Simulation summary

PBEsol run on SnGe3 [C2/m], neutral Sn-on-Ge antisite (site 6 of 6), 32-atom cell, Sn-rich (remark: doubtful: it relaxed to a cell whose proportions differ from the given one's by over 8%) finished: formation energy = 0.2 eV
r²SCAN+SOC run on Ti2WAl [P4/mmm], neutral Al-on-W antisite, 32-atom cell, from the pure elements finished: formation energy = -0.8 eV
PBEsol run on WMo3N2 [P-4m2], neutral N interstitial, 24-atom cell, from the pure elements finished: formation energy = -0.6 eV
HSE06 run on Pt3Ag5 [R-3m], neutral H interstitial, 32-atom cell, Pt-rich (remark: doubtful: it includes the strain energy of another functional's geometry) finished: formation energy = -0.2 eV
r2SCAN run on Fe5Mn2Ni3 [P2/m], neutral Ni_Mn defect, 40-atom cell, from the pure elements finished: formation energy = -0.6 eV
PBEsol run on LaAu5Ga2Sn [P4/mmm], neutral Sn vacancy, 36-atom cell, from the pure elements finished: formation energy = 1.0 eV
r²SCAN+SOC run on Ga2PSb [P1], neutral v_Ga defect (site 3 of 4), 32-atom cell, from the pure elements (remark: doubtful: it includes the strain energy of another functional's geometry) finished: formation energy = 2.5 eV
PBEsol run on TiTa2AlC2 [P63/mmc], neutral Ta vacancy, 48-atom cell, from the pure elements finished: formation energy = 4.7 eV
r2SCAN run on Ga2In3P2Sb3 [Cm], neutral Sb_In defect (next to 4 Sb), 30-atom cell, from the pure elements finished: formation energy = 1.6 eV
HSE06 run on Pd6WZn [P4/mmm], neutral v_W defect, 32-atom cell, from the pure elements (remark: doubtful: it includes the strain energy of another functional's geometry) finished: formation energy = 1.1 eV
rVV10 run on Ga2Mn2S5 [P-3m1], neutral H_i defect, 36-atom cell, from the pure elements (remark: not the ground state) finished: formation energy = 0.9 eV
PET-OMat-S (machine-learned potential) run on Ga6LaY2 [P-31m], neutral v_Ga defect, 27-atom cell, from the pure elements finished: formation energy = 1.6 eV